Calculated properties

| Formula | Symmetry | System | Functional | Remark | Result |
|---|---|---|---|---|---|
| CH3I on Si-terminated h-MoSi2(10-11) | - | - | detailed balance with unit sticking on rev-vdW-DF2 | this method missed its lab check on binding energies | log10 of the desorption rate constant in s⁻¹ (200 °C) 10.1; log10 of the desorption rate constant in s⁻¹ (300 °C) 10.8; log10 of the desorption rate constant in s⁻¹ (400 °C) 11.3 |
| gaseous HfHF3⁺ | - | doublet, cation of: trifluorohydridohafnium | ωB97X-D3(BJ) | - | Hf-H distance 2.480 Å; Hf-F distance (center to ligand) 1.853 Å; F-Hf-F angle 112 degrees; smallest F-Hf-H angle 105 degrees; largest F-Hf-H angle 109 degrees |
| bcc W(110) / 4 atomic planes of Mo2N (fcc metal with ordered N in half of its octahedral holes)(001) / bcc W(110) junction | - | layers given from bottom to top, coincidence supercell of 8:3:8 surface cells, strain ≤ 2.7%, close-packed directions rotated by 8° then 8° from one crystal to the next | LAK + Landauer transport | the same calculation in r2SCAN missed its lab check on sharp joins of pure metals; an idealized interface; a layer is distorted or partly rebuilt | specific resistance 2.98 fΩ m²; mean electron reflection probability 68.3 %; Landauer conductance per area 0.2291 ×10¹⁵ S/m² |
| wurtzite GaN co-doped with Mg (16.7% of cation sites) and Hf (16.7% of cation sites) | - | no applied stress, one SQS realization with cell contents Ga32Mg8Hf8N48 | HSE06 | the same calculation in r2SCAN+rVV10 missed its lab check | optical permittivity perpendicular to c 5.23; optical permittivity along c 5.40 |
| hydroxylated wurtzite ZnO(0001), with 5.6 bridging OH per nm² | - | surface Zn atom (bonded to 3 O, and to O of the adsorbate; 1.4 Å below the adsorbate-free surface's top heavy atom; one of 3 alike) beside the adsorbed product of the step OH* + MeSO3H → O3SMe* + H2O, coverage 0.92 per nm² | r²SCAN on r²SCAN+rVV10 geometries | the slab has an unscreened polarization field; the product may have lower forms | Bader charge of Zn (ground state) 1.29 e; Bader charge of Zn (with the core hole, counting its charge) 1.88 e; range of the initial-state Zn 2p3/2 shifts over the like atoms (highest less lowest) 0.15 eV |
| gaseous GaH2(SMe)⁺ | - | doublet, cation of: dihydrido(methanethiolato)gallium | ωB97X-D3(BJ) | - | Ga-H distance (center to ligand) 1.531 Å; Ga-S distance 2.410 Å; H-Ga-H angle 146 degrees; smallest H-Ga-S angle 106 degrees; largest H-Ga-S angle 108 degrees |
| a-Si3N4 with 4.3 NH2/nm² and 4.3 NH/nm² | - | reaction N-H* + MoCl5 → N-MoCl4* + HCl at a full inhibitor layer of pivalic acid (bound by tBuCOOH + NH2* → C5H9O2* + NH3; 3.4 per nm²), less one molecule per cell,, 1.16 nm² supercell, gas pressure 10 Pa | transition-state theory on HSE06-D3(BJ)//r²SCAN+rVV10 | not checked against measurements; from a constrained structure, not a true saddle; its edge-sharing tetrahedra may be unusually reactive; one patch of a glass that a learned potential made; the slab has a lower form; the true top may be higher; with estimated vibrations | log10 of the net rate per site in s⁻¹, ignoring competing reactions (250 °C) 3.9; log10 of the net rate per site in s⁻¹, ignoring competing reactions (400 °C) 3.5; log10 of the net rate per site in s⁻¹, ignoring competing reactions (550 °C) 2.8 |
| a-Al2O3 surface covered with fluorine at 7.2 atoms/nm² | - | reaction F* + HfCl4 → Cl* + HfFCl3, in-plane cell area 1.11 nm² | ωB97M-V//r²SCAN+rVV10 | r2SCAN+rVV10 missed its lab check on barriers; a higher saddle may lie on the way; a lower path may exist; includes a rearrangement of the surface; one patch of a glass that a learned potential made; other bonds change too; the saddle may be that of another motion; the slab has a lower form | activation barrier (from the adsorbed state) 0.95 eV |
| non-crystalline InGaZnO4 formed by cooling at 270 kelvin per picosecond | - | O atom (bonded to 1 In and 2 Ga; 3.75 Å from the defect) at an O vacancy holding one H (charge -1; as H on metal; the missing O was bonded to 2 In and 1 Ga; nearest metals Ga at 1.6 Å, In at 2.1 Å, In at 2.7 Å, Ga at 3.5 Å and Ga at 3.6 Å) | HSE06 on r²SCAN geometries | such values missed their lab check; a learned potential made the glass; it may ionize in a larger cell; metals trap two of the electrons, and in HSE06 such forms are almost never as stable as charge +1 | quadrupole coupling C_Q of ¹⁷O 4.73 MHz |
| silicon dangling bond with three oxygen neighbors close to the interface of nitrided SiO2 with Si(001) | - | 5.9 Å from interface 1 on the amorphous SiO2 side | HSE06 | one site in one model; this method missed its lab check | isotropic Si-29 hyperfine coupling of the atom with the most spin (charge state 0) -1101.6 MHz |
| bare TiN(100) | - | reaction [C5H7O2]* + TiCl4 → Cl* + [C5H7O2]TiCl3* at a full inhibitor layer of acetylacetone (enol) (bound by Hacac → C5H7O2* + ½ H2; 3.4 per nm²), less one molecule per cell,, 1.78 nm² cell | r²SCAN+rVV10 | not checked against measurements; from a constrained structure, not a true saddle | transition-state energy (relative to the separated reactants) -0.83 eV |
| LaAu2Si2 | I4/mmm | r2SCAN-relaxed structure | r²SCAN + spin-orbit coupling + Boltzmann transport with a constant mean free path | the same calculation in r2SCAN missed its lab check | apparent carrier density from the size of the mean Hall coefficient at 295 K 1.76 ×10²² cm⁻³; Hall mobility at 295 K per nm of mean free path 2.03 cm²/(V s) |
| C | Fd-3m | interstitial lithium, N_defect = 1e20 cm^-3, charge state -1, free-carrier scattering omitted | r²SCAN + T-matrix and Boltzmann transport | this method missed its lab check on dopants that give free carriers | mean phonon-defect scattering rate from the force-constant change alone (4 THz) 0.22 ns⁻¹; mean phonon-defect scattering rate from the force-constant change alone (6 THz) 1.2 ns⁻¹; mean phonon-defect scattering rate from the force-constant change alone (8 THz) 4.5 ns⁻¹; mean phonon-defect scattering rate from the force-constant change alone (12 THz) 33 ns⁻¹; mean phonon-defect scattering rate from the force-constant change alone (16 THz) 110 ns⁻¹; mean phonon-defect scattering rate from the force-constant change alone (24 THz) 120 ns⁻¹ |
| Sn-doped InGaZnO4 (R3m, 4% of In sites, 4.9×10²⁰ cm⁻³) | - | non-SOC calculation, crystal with distinct Ga and Zn layers, ordered array of charge-neutral dopants, undoped lattice constants from r2SCAN | r2SCAN | the same calculation in HSE06 missed its lab check | Fermi level above the valence band edge 2.478 eV; rise of the absorption edge 0.736 eV; optical effective mass of the electrons 0.357 m_e; unscreened plasma energy 1.38 eV |
| P-decorated Σ11 (113)[1-10] STGB of FCC Rh | - | solute in interstitial positions, 8.35 per nm² of boundary area | PBEsol + Landauer transport | the same calculation in r2SCAN missed its lab check on pure metals' clean boundaries; the solute changed the boundary's structure; may not be converged | specific resistance added to the clean boundary's 0.309 fΩ m²; specific resistance 0.511 fΩ m²; mean electron reflection probability 54.4 %; Landauer conductance per area 1.066 ×10¹⁵ S/m² |
| amorphous In-Ga-Zn-O (In:Ga:Zn = 1:1:2) | - | In atom (with a share of the trapped electrons; neighbours O at 2.11, 2.21, 2.31 and 2.52 Å; nearest metal Ga at 2.56 Å; 3.98 Å from the defect) at interstitial H (charge -1; as a hydroxyl; nearest metals Ga at 2.5 Å, In at 2.7 Å, Ga at 2.8 Å, In at 3.0 Å and Zn at 3.1 Å) | r²SCAN ΔSCF | not checked against measurements; a learned potential made the glass; the structure isn't a minimum in HSE06; metals trap two of the electrons, and in HSE06 such forms are almost never as stable as charge +1; includes a lasting rearrangement of the glass; without the cell's charged background, about 0.2 eV higher per unit of positive charge | core-level In 3d binding-energy shift (relative to its element's mean in the defect-free film) 0.01 eV |
| the reaction CH2CHO* → CHCHO* + H* on W(110) | - | - | optB88-vdW//rev-vdW-DF2 | the same calculation in rev-vdW-DF2 missed its lab check | activation barrier from the adsorbed reactant 0.46 eV |
| cubic BAs | F-43m | Cu on B's site | r2SCAN | this charge state isn't settled | Bader charge of the Cu atom (defect charge +1) 0.12 e |
| monoclinic ZrO2 | P21/c | Co on Zr's site | DD-RSH-CAM | less sure for a partly filled d or f shell; the carriers may be the host's own; a charge may not be stable; this method missed its lab check | transition level above valence band (+3/+2) 0.78 eV; transition level below conduction band (+3/+2) 5.50 eV |
| MnP-type NiSi | Pnma | W on Ni's site next to a vacancy of Ni, in the lowest form on its migration path | r2SCAN | a rival form or path lies close; not checked against measurements | lowest principal value of the elastic dipole (positive if it expands the crystal) 1.0 eV; middle principal value of the elastic dipole (positive if it expands the crystal) 4.8 eV; highest principal value of the elastic dipole (positive if it expands the crystal) 8.4 eV |
| the gas-phase dissociative ionization e⁻ + SiF3(NEtMe) → SiF3⁺ + NEtMe + 2 e⁻ | - | - | ωB97M-V//ωB97X-D3(BJ) | not checked against measurements | thermochemical threshold energy at 0 K 13.57 eV |
| TaBe3 | R-3m | - | r2SCAN | - | lattice constant a (hexagonal axes) 4.546 Å; lattice constant c (hexagonal axes) 20.866 Å |
| SiH3(NiPr2) adsorbed on α-quartz SiO2(0001) with 9.7 × 10¹⁴ geminal silanols per cm² | - | 0.70 intact molecules per nm² | r²SCAN+rVV10 | this method missed its lab check | adsorption energy (negative if bound) -0.70 eV |
| aqueous Si-O scission with the HF/H3O⁺ pair as the etchant (Si(OSiH3)F2-OSiH3 cluster for SiO2) | - | associative reaction path, 1 M etchant as a preformed complex, 3 added explicit waters | LC-ωPBE-D3(BJ)/SMD//B3LYP-D4 | this method missed its lab check; the change with temperature is unreliable | log10 of the Eyring rate per bond in s⁻¹ (80 °C, 1 mol/L of preassociated etchant) 3.4 |